Simulation summary

HSE06 on r2SCAN geometries predicts that P-site Ge at a perfect (undissociated) screw dislocation in GaP (#216) (Burgers vector 1/2⟨110⟩, line along ⟨110⟩, core structure: glide set, reconstructed with a double period, one defect per 15.4 Å of line) (remark: the same calculation in r2SCAN missed its lab check in Si) has a defect–dislocation binding energy at EF = EV + 0.4 eV, positive for attraction of 1.40 eV and a defect–dislocation binding energy at EF = EV + 1.74 eV, positive for attraction of 0.73 eV.

r2SCAN-D4//ωB97X-D3(BJ) gives the gas-phase ion-pair formation e⁻ + GeS → Ge⁺ + S⁻ + e⁻ (remark: not checked against measurements) a thermochemical threshold at 0 K of 11.52 eV.

LAK on r2SCAN geometries predicts that a Ga atom (bonded to 4 O; 3.39 Å from the defect) at interstitial H (charge +1; as a hydroxyl; nearest metals Zn at 2.4 Å, Ga at 2.5 Å, Ga at 2.6 Å, In at 2.8 Å and In at 3.0 Å) in low-density amorphous InGaZnO4 (4.75 g/cm³) (remark: such values missed their lab check; a learned potential made the glass; includes a lasting rearrangement of the glass) has a ⁷¹Ga quadrupole coupling constant (C_Q) of 13.7 MHz.

LAK on r2SCAN geometries predicts that a Zn atom (bonded to 4 O; 3.95 Å from the defect) at an O vacancy holding one H (charge -1; as H on metal; the missing O was bonded to 4 Zn; nearest metals Zn at 1.8 Å, Zn at 1.9 Å, Zn at 2.2 Å, Zn at 2.8 Å and Zn at 3.4 Å) in a-InZnO (In:Zn = 1:5) (remark: such values missed their lab check; a learned potential made the glass; it may ionize in a larger cell; metals trap two of the electrons, and in HSE06 such forms are almost never as stable as charge +1) has a C_Q (e²qQ/h) of ⁶⁷Zn of -19.7 MHz.

rev-vdW-DF2//r2SCAN+rVV10 gives H2 adsorbed on a full inhibitor layer of (dimethylamino)trimethylsilane (bound by SiMe3(NMe2) → SiC5H14N* + ½ H2; 2.0 per nm²) on clean molybdenum (110) surface (simulation cell cross-section 1.54 nm²) (remark: r2SCAN+rVV10 missed its lab check on layers' densities and losses) a molecular ΔE_ads (negative for binding) of -0.12 eV.

ωB97M-V without VV10//ωB97X-D3(BJ) predicts that gaseous Ir(SiH3)(CO)3 (name: tricarbonyl(silyl)iridium) has a dipole moment μ of 1.55 D.

PBE0-D3(BJ) predicts that the gas-phase reaction Zn(acac)2(OMe2) → Zn(acac)2 + Me2O (acac: acetylacetonato) (remark: not checked against measurements; a ligand is only loosely held) has a BDE_298 of 18.5 kJ/mol and a reaction entropy ΔSr (298 K, 1 bar) of 145 J/(mol K).

PBEsol gives Cl_Si substitution at the Σ11 (113)[1-10] STGB in CaF2-type CoSi2 (1.07 solute atoms/nm²) (remark: not checked against measurements) a ΔE_seg, most stable site, referenced to the like site in bulk CoSi2 (negative for binding) of -0.91 eV.